tetragonal LaScZn2 in P4/mmm, No. 123 by DFT-r2SCAN => density 5.90 g/cm³, energy above competing phases 26 meV/atom, cohesive energy 3.07 eV/atom, states at Fermi level 0.80 per eV per atom
tetragonal LiMg2In in P4/mmm, No. 123 by DFT-r2SCAN => density 3.36 g/cm³, energy above competing phases 24 meV/atom, cohesive energy 2.03 eV/atom, states at Fermi level 0.34 per eV per atom
tetragonal ordered Mg0.75Zn0.25O in I4/mmm, No. 139 by DFT-r2SCAN => density 4.46 g/cm³, energy above competing phases 22 meV/atom, cohesive energy 4.86 eV/atom
rhombohedral Hf4Sn2B2C in R-3m, No. 166 by DFT-r2SCAN => density 11.52 g/cm³, energy above competing phases 16 meV/atom, cohesive energy 6.58 eV/atom, states at Fermi level 0.34 per eV per atom
tetragonal KNa2(BF4)F2 in I-4m2, No. 119 by r2SCAN+rVV10 => density 2.60 g/cm³, energy above competing phases 112 meV/atom, cohesive energy 4.53 eV/atom
orthorhombic Rb2Pt3Se4 in Fmmm, No. 69 by r2SCAN+rVV10 => density 7.41 g/cm³, energy above competing phases 14 meV/atom, cohesive energy 4.19 eV/atom
MgMnB4 in Cmmm by DFT-PBE => density 3.90 g/cm³, energy above competing phases -18 meV/atom, cohesive energy 5.34 eV/atom, states at Fermi level 0.22 per eV per atom
monoclinic LiAsP2O7 in P2_1, No. 4 by DFT-r2SCAN => density 2.89 g/cm³, energy above competing phases 28 meV/atom, cohesive energy 4.94 eV/atom
Ca2AlTaO6 in P21/c by DFT-r2SCAN => density 5.77 g/cm³, energy above competing phases -31 meV/atom, cohesive energy 6.64 eV/atom
trigonal CaMgC6P in P3m1, No. 156 by DFT-r2SCAN => density 2.38 g/cm³, energy above competing phases 60 meV/atom, cohesive energy 6.17 eV/atom, states at Fermi level 0.17 per eV per atom
rhombohedral TiTa4C3 in R-3m, No. 166 by DFT-r2SCAN => density 12.99 g/cm³, cohesive energy 8.22 eV/atom, states at Fermi level 0.202 per eV per atom
tetragonal Cd3Se2Br2 in P-4m2, No. 115 by r2SCAN+rVV10 => density 5.13 g/cm³, energy above competing phases 41 meV/atom, cohesive energy 2.59 eV/atom